First-principles data

We ran HSE06 on CdLi2GeS2Se2 in No. 5 and found that its effective mass of electrons is 0.23 m0.
We ran r²SCAN on Rb4LiI5 in R-3m and found that its effective mass of electrons is 0.34 m0.
When ZnMg4S5 in No. 119 is calculated with PBEsol, the effective mass of electrons is 0.24 m0.
We ran WC on TaIrSi in F-43m and found that its effective mass of electrons is 0.24 m0.
When PbSn2Ge3Te6 in No. 1 is calculated with WC (remark: doubtful), the effective mass of electrons is 0.14 m0.
We ran PBEsol on Sc3Cd3As3SeS2 in No. 8 (remark: doubtful: it relaxed to a cell whose proportions differ from the given one's by over 8%) and found that its effective mass of electrons is 0.22 m0.
We ran mTASK on ScGe2TaO8 in No. 119 and found that its effective mass of electrons is 1.82 m0.
We ran LDA on SrCaPb2TeSe3 in Pm and found that its effective mass of electrons is 0.20 m0.
We ran TASK on LiCsS in No. 187 and found that its effective mass of electrons is 0.43 m0.
We ran r²SCAN on InLiAs in No. 164 (remark: doubtful: the gap is so narrow that the bands may be inverted) and found that its effective mass of electrons is 0.06 m0.
When TaScCa2O6 in No. 123 is calculated with r²SCAN, the effective mass of electrons is 0.62 m0.
We ran HLE16 on KIF6 in R-3 (remark: doubtful) and found that its effective mass of electrons is 5.02 m0.
When AsS5F in No. 1 is calculated with BEEF-vdW (remark: doubtful: it relaxed to a cell whose proportions differ from the given one's by over 8%), the effective mass of electrons is 0.95 m0.
When NaKAsH in No. 156 is calculated with r²SCAN, the effective mass of electrons is 0.25 m0.
When Al2YCNO in No. 166 is calculated with r²SCAN, the effective mass of electrons is 0.38 m0.
When PdCs2Te2 in No. 71 is calculated with r²SCAN, the effective mass of electrons is 0.66 m0.